Compound & Space group & Theory & Result \\
\hline
CaCuPtSi2 & I-4m2 & optB86b-vdW & volume 16.8 Å³/atom \\
Ca$_{4}$H$_{6}$BrCl & No. 12 & r2SCAN+D3(BJ) & static dielectric constant 12.5 \\